Computed values

orthorhombic Li2Tm3Ge3 [No. 63] / DFT (r2SCAN) / plasma frequency: 1.72 eV / rms Fermi velocity: 3.19 ×10⁵ m/s / resistivity times mean free path: 56.1 ×10⁻¹⁶ Ω m² / lowest plasma frequency: 1.20 eV / highest plasma frequency: 2.04 eV / resistivity times mean free path along best axis: 40.6 ×10⁻¹⁶ Ω m²
CeVO4Cl [C2/m] / hybrid DFT (HSE06) / computed band gap: 2.43 eV
orthorhombic VFeRuIr [No. 47] / DFT (r2SCAN) / interband ε2 (3 eV): 31 / interband ε2 (5 eV): 9.0
triclinic KIBr6 [No. 1] / r2SCAN+rVV10 shifted to the HSE06 gap / refractive index at 589 nm (at 23° from a): 2.41 / refractive index at 589 nm (at 46° from c): 2.55 / refractive index at 589 nm (at 20° from b): 2.69
rhombohedral NiPt2Ag [No. 166] / DFT (r2SCAN) / unscreened plasma energy of free electrons: 6.99 eV / least unscreened plasma energy over polarisations: 5.48 eV / lowest plasmon: 22.83 eV / plasmonic quality −ε1/ε2 at 633 nm: 0.65 / sunlight absorbed by an opaque piece: 29 % / daylight through a 10 nm film: 27 %
tetragonal RuIr4Ga5 [No. 123] / DFT (r2SCAN) / permittivity at 633 nm (ε1): 1.6 / permittivity at 633 nm (ε2): 16
Sr3Mn2O5Cl2 [I4/mmm] / r2SCAN+U / mean Bader basin volume (Sr): 16.4 Å³ / mean Bader basin volume (Mn): 8.2 Å³ / mean Bader basin volume (O): 13.0 Å³ / mean Bader basin volume (Cl): 27.7 Å³
Sr2MnGaSe5 [Cmc21] / r2SCAN+rVV10 / net magnetic moment: 0.44 μB per atom
triclinic KCu2InCl8 [No. 2] / r2SCAN+rVV10 / hole mass (along [011]): 2.1 m_e / hole mass (at 8° from the normal to the bc plane): 48 m_e
rhombohedral LaHf4Se8 [No. 166] / r2SCAN+rVV10 / states at Fermi level with spin-orbit coupling: 0.31 per eV per atom
trigonal TiRu3Be8 [No. 156] / DFT (r2SCAN) / states at the Fermi level per eV per atom of its element (Ti 3d): 0.58 / states at the Fermi level per eV per atom of its element (Ru 4d): 0.95
GdYZr2Sb2 [I4mm] / r2SCAN+rVV10 / field gradient Vzz (Zr): -1.18 ×10²¹ V/m² / field gradient's asymmetry (Zr): 0.21 / quadrupole coupling size (Zr): 5.02 MHz / highest NQR line (Zr): 1.49 MHz
rhombohedral Bi3InSe6 [No. 160] / r2SCAN+rVV10 / distance to the next valence band: 0.32 eV
La3Ir2CuIn3 [P-62m] / DFT (r2SCAN) / colour CIELAB (L*): 78 / colour CIELAB (a*): 4 / colour CIELAB (b*): 1 / colour CIELAB (C*): 4
Mg5Cu6Al [Immm] / DFT (r2SCAN) / electrons per atom (filled shells, Cu 3d): 9.8 / band centre from the Fermi level (filled shells, Cu 3d): -3.39 eV / electrons per atom (filled shells, Al 3p): 3.3 / band centre from the Fermi level (filled shells, Al 3p): -3.57 eV
tetragonal GdIr4B4 [No. 86], 193Ir Mössbauer spectrum / DFT (r2SCAN) / isomer shift against Ir metal (Ir): 0.11 mm/s
CeCd2I8 [C2/m] / r2SCAN+rVV10 / electrons per atom (filled shells, Ce 5d): 2.1 / electrons per atom (filled shells, Ce 4f): 1.1 / band centre from the valence band top (filled shells, Ce 4f): -1.07 eV / electrons per atom (filled shells, Cd 4d): 10 / band centre from the valence band top (filled shells, Cd 4d): -8.07 eV / electrons per atom (filled shells, I 5p): 5.3
triclinic Yb2CoRuO6 [No. 2] / r2SCAN+U / mean Bader basin volume (Yb): 13.1 Å³ / mean Bader basin volume (Co): 8.7 Å³ / mean Bader basin volume (Ru): 9.9 Å³ / mean Bader basin volume (O): 11.7 Å³
WPd6Al [P4/mmm] / DFT (r2SCAN) / formation energy: -0.30 eV per atom
tetragonal CaPtGe3 [No. 107] / DFT (r2SCAN) / wavelength (dip in reflectance): 550 nm / reflectance (dip in reflectance): 47 %
rhombohedral Ba4CdRe2O12 [No. 160] / hybrid DFT (HSE06) / computed least direct gap: 3.33 eV / computed band gap with spin-orbit coupling: 3.27 eV / computed least direct gap with spin-orbit coupling: 3.27 eV
orthorhombic FeCo2Pt3 [No. 65] / DFT (r2SCAN) / mean Bader basin volume (Fe): 9.7 Å³ / mean Bader basin volume (Co): 10.2 Å³ / mean Bader basin volume (Pt): 17.2 Å³
Ca3ZnIn3 [C2/m] / DFT (r2SCAN) / states at the Fermi level per eV per atom of its element (Ca 3d): 0.42 / states at the Fermi level per eV per atom of its element (Zn 3d): 0.010 / states at the Fermi level per eV per atom of its element (In 5s): 0.032 / states at the Fermi level per eV per atom of its element (In 5p): 0.69
triclinic C14H32B2MnO18 [No. 2] / r2SCAN+rVV10 shifted to the HSE06 gap / onset of direct absorption at 1 per μm: 5.38 eV / computed onset above band gap: 1.87 eV / onset of direct absorption at 10 per μm: 5.44 eV / direct absorption at 589 nm: 0.00 per μm / efficiency of an ideal solar cell 0.5 μm thick by direct absorption: 0.4 %